Hf5Sc3In in Fmm2, orthorhombic | r2SCAN+SOC (remark: doubtful: it includes the strain energy of another functional's geometry) | energy of mixing from Sc8In and Hf8In in the I4/mmm structure: 40.05 meV/atom